First-principles data

Within r2SCAN on HSE06 geometries, N on O's site next to N on O's site in MgO in Fm-3m (charge +1, spin 1/2, about D2h symmetry) (remark: this charge is never the stable one) is found to have a net spin magnetization summed over all Mg sites of 0.10 electrons, a net spin magnetization summed over all N sites of 0.84 electrons and a net spin magnetization summed over all O sites of 0.05 electrons. Within r2SCAN on HSE06 geometries, Mg on Zn's site next to Sn on Zn's site in wurtzite ZnO in P63mc (charge +1, spin 1/2, about Cs symmetry) (remark: probably depends on the cell's size) is found to have a net spin magnetization summed over all Mg sites of 0.01 electrons, a net spin magnetization summed over all O sites of 0.60 electrons, a net spin magnetization summed over all Sn sites of 0.14 electrons and a net spin magnetization summed over all Zn sites of 0.25 electrons.